formula; space group; case; method; remark; result
aragonite CaCO3; Pnma; Na replacing Ca; r²SCAN with HSE06 band edges; further charges may be stable; "zero phonon line (electron capture at charge 0) 4.67 eV; relaxation energy (electron capture at charge 0) 1.25 eV; mean phonon energy (electron capture at charge 0) 72 meV; lower bound on the Huang Rhys factor (electron capture at charge 0) 17.4; classical barrier to nonradiative capture (electron capture at charge 0) 2.35 eV; emission peak if radiative (electron capture at charge 0) 3.42 eV"
thortveitite-type Lu2Si2O7; -; Cl replacing O, on the 8j site with fractional coordinates 0.24, 0.15, 0.22; r²SCAN with HSE06 band edges; -; "transition level above valence band (+1/-1) 4.91 eV; transition level below conduction band (+1/-1) 1.63 eV"